| Formula | Case | Method | Remark | Mean segregation energy E_seg per solute atom referenced to the lowest-energy site in bulk NiSi (negative = favorable) [eV] |
|---|---|---|---|---|
| S at the asymmetric 104° grain boundary (2 -3 5)/(-1 0 -1) in MnP-type NiSi | most stable arrangement found, 3.16 solute atoms per nm² | RPBE | not checked against measurements; the solute changed the boundary's structure; a lower structure may exist | -2.92 |